Calculated properties

Formula; Symmetry; System; Theory; Result; measured
Nb8Au; I4/mmm; (100) surface plane, 9.7-Å-thick slab; HSE06 hybrid DFT; DOS within ~0.2 eV of E_F 0.912 states/eV per atom; -
Pd2Sn4Sb; R-3m; (0001) surface plane, 9.5-Å-thick slab; r2SCAN meta-GGA; surface energy 0.64 J m-2; -
Mg3La4Ge; P4/mmm; -; r2SCAN meta-GGA; DOS within ~0.4 eV of E_F 0.887 states/eV per atom; -
MgSiO3 post-perovskite; Cmcm; Sn atom occupying a Mg lattice site (Sn_Mg), 1 out of 6; mTASK; "calculated max. energy gap near E_F 4.391 eV; calculated occupied-unoccupied gap 4.391 eV"; undoped MgSiO3 (enstatite, Pbca): band gap = 8.8 eV (300 K, normal-incidence specular reflectance)